{"compound": "[Ca(C₆H₄O₂)(OH)(H₂O)₅]⁻(aq)", "system": "distorted dodecahedral, singlet, ligand bound by 2 phenolic O; ligand, in any protonation state: catecholate", "method": "B3LYP-D4/C-PCM with no outer waters", "shortest bond length from Ca to the ligand's phenolic O [Å]": 2.328, "longest bond length from Ca to the ligand's phenolic O [Å]": 2.412, "bond length from Ca to hydroxide [Å]": 2.410, "shortest bond length from Ca to water [Å]": 2.509, "longest bond length from Ca to water [Å]": 2.611}